Calculated properties

BeCd2Se2Te (space group P3m1); HSE06; calculated lowest direct bandgap 1.885 eV; reciprocal of the direction-averaged inverse hole effective mass 0.300 m₀
Mo3S4Te2 (space group P3m1), -3% isotropic strain within the (0001) plane; PET-OMat-S+D3(BJ) (machine-learned potential); energy relative to the unstrained structure 25.95 meV per atom; ⟨σ∥⟩ (tension positive) -6.517 GPa
Au4Cu2Li3 intermetallic (space group C2/m); r2SCAN; density of states within about 0.2 eV of the Fermi energy 0.235 states/eV per atom
nickel chromium tin oxide (NiCr2SnO6) (space group R3); SevenNet-0 (machine-learned potential); B0 169 GPa